First-principles data

1. VTi3Si2Ge2 [Pmmm]: PET-MAD-S 1.6 (machine-learned potential) (remark: without LO-TO splitting) top zone-centre optical mode 393 1/cm
2. ordered Ge₀.₇₅Si₀.₂₅ [P4̄m2, no. 115], uniaxial [001] strain of -1%: DFT-PBE lowest zone-center optical phonon frequency (negative if imaginary) 80.15 1/cm
3. Ru2Ge3 [P-4c2], -0.75% biaxial strain in the (001) plane: DFT-r2SCAN CBM effective mass 2.00 m₀
4. ordered Cd₀.₇₅Hg₀.₂₅S₀.₅Se₀.₅ [Pmm2, no. 25]: Stillinger-Weber (force field) lowest zone-center optical phonon frequency (negative if imaginary) 60.42 1/cm
5. fluorite-type CoSi₂: DFT-PBE (remark: without LO-TO splitting) top zone-centre optical mode 330 1/cm
6. Mo₂WSi₆ [C222, no. 21], uniaxial [010] strain of -4.5%: DFT-PBEsol E_strain 39.30 meV per atom, applied uniaxial stress (σ > 0 for tension) -22.19 GPa
7. Fe₂YSi₂ [I4/mmm, no. 139]: BLYP DOS within ~0.2 eV of EF 0.855 states/eV per atom
8. GaSc₂N₃ [Immm, no. 71], uniaxial [100] strain of +3.6%: DFT-PBEsol (remark: without LO-TO splitting) top zone-centre optical mode 559 1/cm
9. ordered WGe₀.₅Si₁.₅ [Amm2, no. 38], uniaxial [100] strain of +2%: DFT-PBE E_strain 6.940 meV per atom, applied uniaxial stress (σ > 0 for tension) 7.817 GPa
10. Zn3Al2O6 [R3m]: DFT-PBEsol orientationally averaged effective hole mass (harmonic average) 1.268 m₀
11. Al₃PAs₂ [I4̄m2, no. 119], uniaxial [100] strain of -0.75%: GW (G₀W₀@PBE) calculated direct band gap 2.476 eV
12. MoRe₂O₉ [Cmmm, no. 65]: SevenNet-0 (machine-learned potential) volume 15 Å³/atom